Calculated properties

compound  space group  system  functional  remark  result
tetragonal Ca₂N₂Rh  I4/mmm, No. 139  (001) surface, 12.2-Å-thick slab  HSE06  -  calculated bandgap energy 0.00 eV
tetragonal HfO₄V  I4₁md, No. 109  -  r2SCAN  -  total magnetic moment per atom 0.17 μB/atom
Ti2PdS6  P-1  -  HSE12  -  calculated bandgap energy 1.42 eV
monoclinic Co₆Fe₂NiY₃  C2/m, No. 12  neutral Y antisite on the Co site (Y(Co)), 36-atom supercell  r2SCAN  -  D(E) averaged from about 0.4 eV below to about 0.4 eV above EF 0.844 states/eV per atom; spin polarisation in the vicinity of the Fermi level -46.44 %; net magnetic moment of the simulation cell (spin only) 37.28 μB; maximum site-projected spin moment 2.852 μB
monoclinic AsHf₂Mg₂Pt₄Sb₃  C2, No. 5  -  r2SCAN  -  volume 20.7 Å³/atom
orthorhombic B₃C₅Ce₃U  Pmm2, No. 25  -  PBEsol  -  volume 12.4 Å³/atom
monoclinic C₃CoS₆Ta₆  C2/m, No. 12  neutral missing S atom (V(S)) (site 2 of 2), 32-atom cell, μi = μi(pure element)  HSE06  doubtful: it includes the strain energy of another functional's geometry  E_form 2.58 eV
trigonal Ni₃Ru₅  P3m1, No. 156  Cu substituting for Ru (Cu(Ru)) (site 2 of 5), dopant: Cu, 20%  AM05  -  D(E) averaged from about 0.4 eV below to about 0.4 eV above EF 1.276 states/eV per atom; spin polarisation in the vicinity of the Fermi level -13.41 %; net magnetic moment of the simulation cell (spin only) 0.748 μB; maximum site-projected spin moment 0.404 μB
Br₆Ga₂Ra  -  neutral missing Ra atom (V(Ra)) in a sheet, 36-atom supercell  PBEsol  -  net magnetic moment of the simulation cell (spin only) 2 μB; maximum site-projected spin moment 0.067 μB
tetragonal PtRuScSn  I-4m2, No. 119  -  HSE06  -  D(E) averaged from about 0.2 eV below to about 0.2 eV above EF 0.209 states/eV per atom; average electron speed at the Fermi level 9.370 10⁵ m/s
CoPdGe2Si2  R3m  (11-20) surface, 4.0 Å film  r2SCAN  -  D(E) averaged from about 0.2 eV below to about 0.2 eV above EF 0.426 states/eV per atom
CaCO3  P-1  (001) surface, 12.5 Å film  r2SCAN+rVV10  -  conduction band minimum below the vacuum level 1.03 eV
tetragonal CoCuNi  P4mm, No. 99  -  optB88-vdW  -  total magnetic moment per atom 0.72 μB/atom
BaOsF6  R-3  (11-20) surface, 7.5 Å film  r2SCAN  -  maximum site-projected spin moment 1.152 μB
L21 AlCo₂Fe  -  W substituting for Al (W(Al)), on 1 of 8 sublattice sites  MS-B86bl  doubtful: it includes the strain energy of another functional's geometry  substitution energy E_sub 1.68 eV
orthorhombic Co₂NiSi₂Ti  Pmn2₁, No. 31  -  HSE06  -  D(E) averaged from about 0.4 eV below to about 0.4 eV above EF 0.440 states/eV per atom
SrRuIrO6  P312  -  BEEF-vdW  -  D(E) averaged from about 0.4 eV below to about 0.4 eV above EF 0.496 states/eV per atom; spin polarisation in the vicinity of the Fermi level 24.12 %; maximum site-projected spin moment 1.150 μB
BPt₂  -  film, in (010) orientation,, ca. 8 Å thick, outermost platinum exchanged for palladium  WC  doubtful  D(E) averaged from about 0.2 eV below to about 0.2 eV above EF 0.340 states/eV per atom
Ba3InSe4Cl  I4/mcm  neutral Ba vacancy (9-fold site), 36-atom cell, from the pure elements  LDA  doubtful: it includes the strain energy of another functional's geometry  E_form 6.56 eV
Zr2TaSnSe8  -  neutral Se vacancy (site 4 of 8) in a sheet, 36-atom cell  r2SCAN  -  separation of the outermost nuclei along the surface normal 3.452 angstrom; average outward displacement of the defect's nearest neighbors 0.409 angstrom; maximum host-atom displacement 0.471 angstrom
monoclinic AgW₆  C2/m, No. 12  -  HSE06  -  D(E) averaged from about 0.2 eV below to about 0.2 eV above EF 0.377 states/eV per atom
monoclinic As₂BaCu₂O₂Sr₃  Pm, No. 6  -  MACE-MPA-0 (machine-learned potential)  -  G_VRH 30.61 GPa; E_VRH 77.11 GPa; highest zone-center phonon frequency of the computed cell 411.7 cm-1; energy of mixing ΔE_mix (reference states: Ba₂CuAsO and Sr₂CuAsO, both in space group P21/m) 18.38 meV/atom; VRH Poisson's ratio 0.260; vL (polycrystal) 4.234 km s⁻¹
rhombohedral AuNi₂Sn₄  R-3m, No. 166  Cd substituting for Au (Cd(Au)), on 1 of 4 sublattice sites  HSE06  -  substitution energy E_sub 0.60 eV
tetragonal CaO₁₂Sr₃Zr₄  P-42m, No. 111  -  r2SCAN0  -  calculated bandgap energy 6.42 eV
orthorhombic Ga₃In₃S₈  Imm2, No. 44  neutral missing S atom (V(S)) (site 4 of 4), 28-atom supercell  HSE06  doubtful: the average over energy may be far from the value at the Fermi level itself, and can even change the other way  D(E) averaged from about 0.4 eV below to about 0.4 eV above EF 0.160 states/eV per atom
monoclinic LaRuSi₂  P2₁/m, No. 11  (010) surface, 8.2-Å-thick slab  HISS+SOC  -  calculated bandgap energy 0.00 eV
Ba2AuO2Br  R-3m  neutral Au-on-Br antisite, 24-atom cell, from the pure elements  PBEsol  -  E_form 3.54 eV
monoclinic As₂Ga₃InN₂  Cm, No. 8  (010) surface, 9.0-Å-thick slab  HSE03  -  VBM depth below vacuum 4.72 eV
NiCu3  P4/mmm  -  MEAM (force field)  -  volume 11.6 Å³/atom
trigonal H₂SSeY₂  P-3m1, No. 164  -  r2SCAN+rVV10  -  calculated largest gap near EF 2.403 eV; calculated highest occupied to lowest unoccupied eigenvalue gap 2.403 eV
Ba4SnGe3O12  P1  -  r2SCAN  -  E_form -2.46 eV atom⁻¹
tetragonal Ge₃Sr₅  I4/mcm, No. 140  La substituting for Sr (La(Sr)) (4-fold site), dopant: La, 5%  TM  doubtful: the average over energy may be far from the value at the Fermi level itself, and can even change the other way  D(E) averaged from about 0.4 eV below to about 0.4 eV above EF 0.436 states/eV per atom